Simulation summary

the reaction SiH(CH3)3* → Si(CH3)3* + H* on Mo(110) precovered with 2.3 acac per nm², 1.75 nm² cell, acac: acetylacetonate by RPBE//rev-vdW-DF2 (remark: the layer has a lower arrangement that the search missed) → Ea,app (from the gas-phase reactant) 1.82 eV
reaction Ru(C6H6)(chd)* → Ru(cyclo[CCHCHCHCHCH])(chd)* + H* on Ru(10-15) precovered with 11.8 H per nm², 1.69 nm² cell, chd: 1,3-cyclohexadiene by rev-vdW-DF2 (remark: this method missed its lab check on clean surfaces' barriers) → Ea,app (from the gas-phase reactant) -1.89 eV, TS energy shift, covered minus clean surface, gas-referenced 1.95 eV
reaction Rh(MeCp)(chd)* → Rh(MeCp)* + chd* on Rh(100), chd: 1,3-cyclohexadiene by RPBE//rev-vdW-DF2 (remark: the path may rise further; only an estimate, as no saddle converged) → Ea,app (from the gas-phase reactant) 1.25 eV